Within r2SCAN-D4//ωB97X-D3(BJ), the gas-phase dissociative ionization e⁻ + CuCp(PF3) → Cu(PF3)⁺ + Cp + 2 e⁻ (remark: not checked against measurements) is found to have a 0 K thermochemical threshold energy of 10.66 eV.

the breaking of the silicon-silicon bond in SiHF2-SiH3 (a molecular model of silicon) by the HF2⁻ ion in water (microsolvated by 3 extra waters, 1 mol/L etchant, associative route) was studied in DLPNO-CCSD(T)/CBS//B3LYP-D4 plus ωB97M-V/SMD solvation (remark: this method missed its lab check), where its relative Gibbs energy of IM3 at 25 °C (bond broken, new group bound to the center, separated reactants = 0) equals 31.9 kJ/mol and its ΔG(separated reactants → product complex) at 25 °C equals -148.3 kJ/mol.

Within CCSD(T)//ωB97X-D3(BJ), the gas-phase dissociative ionization e⁻ + CFBrI2 → CFBrI⁺ + I + 2 e⁻ is found to have a 0 K thermochemical threshold energy of 9.63 eV.

Within optB86b-vdW on r2SCAN geometries, Si(Ta) in tetragonal Ta4N5 (space group I4/m) (rich limits from the elemental reference phases or the onset of spontaneous vacancy formation, neglecting secondary compound phases) (remark: not checked against measurements) is found to have a Si impurity formation energy in the Ta-rich limit, referenced to bulk Si of 2.72 eV and a Si impurity formation energy in the N-rich limit, referenced to bulk Si of 0.16 eV.

Within ωB97M-V//r2SCAN+rVV10, AlCl3 on an initially clean (100) surface of MgO (undissociated, 0.71 molecules/nm²) (remark: not checked against measurements; counts from the monomer, though the vapour can be largely dimers) is found to have an E_slab+ads − E_slab − E_ads,free of -2.92 eV.

Within transition-state theory on optB88-vdW//r2SCAN+rVV10, the reaction N-H* + Hf(MeCp)2Me2 → N-Hf(MeCp)2Me* + CH4 (with that N pulled off the surface in the product's settled form, so that the unit has no bond to the surface; Hf(MeCp)2Me2 = dimethylbis(methylcyclopentadienyl)hafnium) on AlN(0001), with NH2 on three in four of the top Al atoms and NH3 on the rest (1.00 nm² cell, gas at 10 Pa) (remark: r2SCAN+rVV10 missed its lab check on sticking probabilities; a product has no bond to the surface, and might desorb; the polar slab has an unscreened field; the saddle covers only part of the step) is found to have a log10 of the reverse rate constant in s⁻¹ at 250 °C of -4.5.

Within r2SCAN+rVV10, one triplet O2 molecule in porous organosilicate glass (SiCOH) with two methyl groups to three Si (modelled as Si27C18O45H54) (at one cell's bottleneck, centred 2.66 Å from the nearest atom of the undisturbed glass, closest contact O to H 2.69 Å, at the transition state) (remark: the glass is a bond-switching model; the search can miss sites where the gas takes an electron or reacts; the top is approximate, as no saddle converged) is found to have a rigid-host harmonic ω_max of the guest of 1640 cm^-1, a 2nd highest harmonic normal-mode frequency of the gas species with the glass network fixed of 60 cm^-1, a 3rd highest harmonic frequency of the guest (host atoms fixed) of 40 cm^-1, a harmonic vibrational frequency of the guest's 4th highest mode with the glass atoms frozen of 40 cm^-1 and a harmonic vibrational frequency of the guest's 5th highest mode with the glass atoms frozen of 30 cm^-1.

Within r2SCAN meta-GGA, tetragonal P42/nmc ZrO2 with Sr and Mo substituting 6.25% and 6.25% of the cations, respectively (zero pressure, one Zr28Sr2Mo2O64 SQS) (remark: not checked against measurements) is found to have a smallest of the three pseudocubic lattice parameters of 5.125 angstrom, a second-longest pseudocubic lattice parameter of 5.156 angstrom and a length of the longest pseudocubic cell edge of 5.245 angstrom.

Within ωB97M-V//r2SCAN+rVV10, the reaction Zr(CH3)2* + F* + CH4(g) → Zr(CH3)3* + HF(g) at a top Zr atom (originally bonded to 6 F) on β-ZrF4 (-111) surface (1.80 nm² supercell) (remark: not checked against measurements) is found to have a reaction energy of the ligand uptake step of 2.69 eV.

Within B3LYP-D4/C-PCM, the initial intermediate in the rupture of the Si-N bond of Si(NH2)3-NHSiH3, a molecular model of silicon nitride, by the HF2⁻ anion in water (3 further explicit waters, etchant at 1 mol/L, associative path; at this point: adduct) is found to have a silicon–nitrogen separation along the bond to the leaving group of 1.743 angstrom, a new Si–F bond length of 1.733 angstrom and an angle between the newly bound group and the leaving group at the reaction center of 90 deg.

MoCl5 adsorbed on a full inhibitor layer of 2,2,6,6-tetramethyl-3,5-heptanedione (enol) (bound by Hthd + OH* → C11H19O2* + H2O; 1.4 per nm²) on amorphous SiO2 surface with an OH density of 4.1 nm⁻² (surface cell area 1.45 nm²) was studied in transition-state theory on r2SCAN+rVV10 (remark: not checked against measurements; one patch of a glass that a learned potential made; the reference layer relaxed to a lower form; the slab has a lower form; with estimated vibrations), where its activation energy for molecular desorption from the Arrhenius equation at 400 °C equals 0.51 eV, its log10 of the pre-exponential for desorption of the adsorbed molecule without reaction, in s⁻¹, at 400 °C equals 16.5, its log10(k_des/s⁻¹) for molecular desorption at 250 °C equals 11.6 and its log10(k_des/s⁻¹) for molecular desorption at 400 °C equals 12.7.

adsorbed layer of P atoms on Si-terminated tetragonal MoSi2(112) (supercell area of 1.24 nm²) was studied in optB88-vdW//rev-vdW-DF2 (remark: not checked against measurements; the surface itself rearranges), where its adsorbate formation energy averaged over the layer, 7.3 nm⁻², with chemical potentials set by PH3(g) and H2(g) equals -0.73 eV.

The v(Ge)–v(Ge) pair in diamond-cubic Ge (at the measured lattice, charge -1, spin 1/2, about Cs symmetry, nucleus: Ge with 3 Ge at 2.47 to 2.49 Å, 4.39 Å from the atom with the most spin) was studied in HSE06 hybrid DFT (remark: this charge is never the stable one; may be spin-contaminated), where its integrated spin magnetization in the atom's Voronoi volume equals -0.197 electrons, its spin-up minus spin-down s occupation in the atom's PAW sphere equals -0.034 electrons, its atomic p spin population ρp (PAW sphere) equals -0.088 electrons and its Nd↑ − Nd↓ in the atom's PAW sphere equals 0.001 electrons.

Within RPBE//rev-vdW-DF2, a single Mo atom adsorbed on Mo(321) with 7.2 preadsorbed C atoms per nm² (supercell area of 1.11 nm²) (remark: the same calculation in rev-vdW-DF2 missed its lab check on clean surfaces; the surface itself rearranges) is found to have a formation energy, Mo(s) reference of -0.81 eV and a change in adsorbate binding energy from the clean surface (positive = weakened, negative = strengthened) of -1.30 eV.

intermediate 2 of the Ti(OH)3-OTi(OH)3 + HF2⁻ reaction in water (Ti–O scission, cluster model of TiO2) (3 further explicit waters, etchant at 1 mol/L, a path on which the metal first binds the new group; at this point: with the bond whole and a new group other than water on the metal) was studied in B3LYP-D4/C-PCM, where its titanium–oxygen separation along the bond to the leaving group equals 1.922 angstrom.

Within rev-vdW-DF2, Ru_Al in the surface plane of γ-TiAl(110) (Al termination) (planes indexed using the cell with four atoms) is found to have a h_Ru above the clean-surface top atomic plane of -0.25 angstrom, a Ru displacement from the ideal lattice site of 0.25 angstrom, a closest ruthenium–aluminum contact distance of 2.51 angstrom, a closest ruthenium–titanium contact distance of 2.58 angstrom, a Bader effective charge of Ru of -1.71 e and a largest shift in a host atom's position of 0.11 angstrom.